formula & system & method & remark & quadrupole coupling C_Q of ⁷¹Ga [MHz] \\
\hline
amorphous InGaZnO4 & Ga atom (bonded to 5 O; 3.30 Å from the defect) at interstitial H (charge -1; as H on metal; nearest metals Zn at 1.7 Å, In at 1.9 Å, Zn at 2.7 Å, In at 2.9 Å and Ga at 3.3 Å) & HSE06 on r2SCAN geometries & such values missed their lab check; a learned potential made the glass; usually not the lowest form at this charge; includes a lasting rearrangement of the glass & 13.4 \\